Calculated properties

BaInSn4 (Immm); DFT-r2SCAN; computed band gap: 0.00 eV
Ba2Ag3Ga5 (P-4m2); DFT-r2SCAN; formation energy: -0.36 eV per atom
LaMnNiGe2 (I-4m2); DFT-r2SCAN; computed band gap: 0.00 eV
ZrGeSb (P4/nmm); DFT-r2SCAN; interband ε2 (3 eV): 20; interband ε2 (5 eV): 14
Ir2ZrGa (I4/mmm); DFT-r2SCAN; wavelength (dip in reflectance): 590 nm; reflectance (dip in reflectance): 46 %
Tl2Ti(BO3)2 (R-3m); r2SCAN+rVV10 shifted to the HSE06 gap; onset of direct absorption at 1 per μm: 4.37 eV; computed onset above band gap: 0.61 eV; onset of direct absorption at 10 per μm: 4.46 eV; direct absorption at 589 nm: 0.00 per μm; efficiency of an ideal solar cell 0.5 μm thick by direct absorption: 0.0 %
Pd4BiAs3 (Imm2); DFT-r2SCAN; mean Bader charge (Pd): -0.15 e; mean Bader charge (Bi): 0.58 e; mean Bader charge (As): 0.00 e
Ni2Au (Fd-3m); DFT-r2SCAN; mean Bader charge (Ni): 0.12 e; mean Bader charge (Au): -0.25 e